First-principles data

HSEsol run on tetragonal Na2LaReN4 (space group No. 82) finished: calculated energy gap = 2.7 eV
r²SCAN run on BaCdSb2 (space group P4/nmm) finished: V/N = 33 Å^3/atom